Calculated properties

TM predicts that the (110) face of Pd-Cu-Ga compound Pd3CuGa2 [P4/mmm, no. 123] (4.4 Å thick layer) (remark: doubtful) has a work function of 4.74 eV. DFT (r2SCAN) predicts that the (111) surface of SrTl3 [Pm-3m] (16.9 Å film) (remark: doubtful: the cells may differ in a second way, such as a distortion that only some of them made, so their differences needn't come from the stated change) has a work function of 3.12 eV. rev-vdW-DF2 gives a (110)-oriented film of Sc-Ag-Zn compound ScAg8Zn2 (about 8 Å thick, orientation given in the ordered crystal's axes, with cadmium in place of the outermost silver) a work function of 4.35 eV. HSE06+D3(BJ) gives a freestanding sheet of tantalum tin sulfide TaSnS4 [C2/m, no. 12] (5-layer-thick film) (remark: doubtful) a work function of 5.76 eV. hybrid DFT (HSE06) predicts that a (100)-oriented film of Sr-Mg-Ag compound Sr6MgAg (~9 Å thick ({110} of the parent tetragonal lattice)) has a work function of 2.63 eV. DFT (PBEsol) gives the (001) face of cobalt carbide Co2C [Pnnm, no. 58] (4.3 Å thick layer) a work function of 5.04 eV. DFT (PBEsol) predicts that the (100) face of Ba-Rh-Ir-Sn compound BaRhIrSn2 [P4/nmm, no. 129] (4.6 Å thick layer) has a work function of 3.39 eV. HSEsol gives a (10-11)-oriented film of Ti-Mo compound Ti4Mo3 (~11 Å thick ({433} of the parent cubic lattice), outermost Ti replaced by Hf) a work function of 3.01 eV. HISS+SOC gives a (010)-oriented film of Nb-Ni compound Nb5Ni (~13 Å thick ({110} of the parent cubic lattice), outermost Nb replaced by Ta) a work function of 4.68 eV. DFT (PBEsol) gives the (100) surface of Sc4CNO2 [I4/mmm] (11.2 Å film) (remark: doubtful) a work function of 2.51 eV. hybrid DFT (HSE06) predicts that the (0001) face of Mg-Ru-Sn compound Mg2RuSn [P63/mmc, no. 194] (8.6 Å thick layer) has a work function of 3.23 eV. revTPSS gives SbAlTe3 (001) [P-1, no. 2] (21.5 Å thick layer) a work function of 4.25 eV. DFT (r2SCAN) gives the (010) surface of Ti2PtAl3 [Cmmm] (12.0 Å film) a work function of 4.11 eV. hybrid DFT (HSE06) gives the (001) face of hafnium titanium nitride Hf2Ti2N3 [C2/m, no. 12] (10.1 Å thick layer) a work function of 3.44 eV. hybrid DFT (HSE06) gives a (001) film of ScHfAg (about 12 Å thick ({001} on the underlying tetragonal axes), with Y for the outermost Sc) a work function of 3.56 eV. hybrid DFT (HSE06) gives the (0001) surface of Mg4NiCu2 [R-3m] (21.0 Å film) a work function of 3.39 eV. DFT (r2SCAN) predicts that a (101) film of RhSn2 (about 11 Å thick, with Pb for the outermost Sn) has a work function of 4.11 eV. r2SCAN+SOC predicts that the (101) face of Ba-Ag-In compound Ba4AgIn [P4/mmm, no. 123] (15.9 Å thick layer) has a work function of 2.25 eV. DFT (PBEsol) predicts that the (10-10) face of strontium nickel silicide SrNiSi2 [R-3m, no. 166] (4.5 Å thick layer) has a work function of 3.44 eV. HISS gives a sheet of HfNb2Se6 a work function of 5.52 eV. hybrid DFT (HSE06) predicts that the (100) face of calcium manganese iridium germanide CaMnIrGe2 [I-4m2, no. 119] (6.0 Å thick layer) has a work function of 3.78 eV. WC gives the (10-10) face of K-Sr-Bi compound KSrBi [P63/mmc, no. 194] (5.1 Å thick layer) a work function of 2.69 eV. r2SCAN+SOC gives the (100) face of Ir-In compound IrIn [C2/m, no. 12] (12.0 Å thick layer) a work function of 4.13 eV. DFT (PBEsol) gives the (001) face of La-Rh-In compound LaRhIn2 [Cmcm, no. 63] (15.8 Å thick layer) a work function of 3.98 eV. r2SCAN+SOC predicts that the (11-20) face of barium gold silicide BaAu3Si [R3m, no. 160] (16.9 Å thick layer) (remark: doubtful: the cells may differ in a second way, such as a distortion that only some of them made, so their differences needn't come from the stated change) has a work function of 4.23 eV. TM predicts that the (100) surface of Mg3Ge2 [P43212] (5.3 Å film) has a work function of 3.84 eV. DFT (PBEsol) gives the (110) face of Co-Ga-Al compound Co3GaAl2 [P4/mmm, no. 123] (4.0 Å thick layer) a work function of 4.76 eV. DFT (PBEsol) predicts that the (010) surface of HfPtSi2 [Pmn21] (17.1 Å film) has a work function of 3.81 eV. MVS predicts that the (010) face of Ta-Pt compound TaPt2 [Immm, no. 71] (9.8 Å thick layer) has a work function of 4.63 eV. r2SCAN+rVV10 gives the (10-10) face of Sr-Ni compound Sr2Ni3 [P-3m1, no. 164] (10.5 Å thick layer) (remark: doubtful: the cells may be in different spin or electronic states, so their differences needn't come from the stated change) a work function of 2.95 eV. hybrid DFT (HSE06) gives a (101)-oriented film of La-Pd-In compound LaPd4In2 (about 9 Å thick, orientation given in the ordered crystal's axes, with gallium in place of the outermost indium) a work function of 4.22 eV. DFT (r2SCAN) gives the (100) face of Mg-La-Zn-In compound MgLaZn2In [I-4m2, no. 119] (8.8 Å thick layer) a work function of 3.64 eV.